r2SCAN+rVV10 gives a (2-1-19)-oriented SF₈ surface (space group R-3) a surface energy γ of 0.07 J/m2. r2SCAN+rVV10 predicts that a (001)-oriented In₇GdTeSe₁₉ surface (space group P2₁) (remark: perhaps lowered by a distortion) has a surface energy γ of 0.23 J/m2. r2SCAN+rVV10 gives a (001)-oriented intermetallic Ba₄TiBi₄ surface (space group C2/c) a surface energy γ of 0.56 J/m2. r2SCAN predicts that a (310)-oriented lanthanum disilicide surface (space group P4₃32) has a surface energy γ of 0.72 J/m2. r2SCAN gives a (111)-oriented half-Heusler SnIrNb surface (remark: may be polar) a surface energy γ of 1.99 J/m2. r2SCAN gives the (310) face of gallium aluminum phosphide (Ga₂AlP₃) (space group Cmc2₁) a surface energy γ of 0.83 J/m2. r2SCAN gives the (10-1) surface of KGd(CO3)2 (space group C2/c) (remark: perhaps lowered by a distortion) a surface energy γ of 0.27 J/m2. PBEsol gives the (11-20) face of calcium nickel boride (CaNi₄B) (space group P6/mmm) (without spin polarization) a surface energy γ of 2.07 J/m2.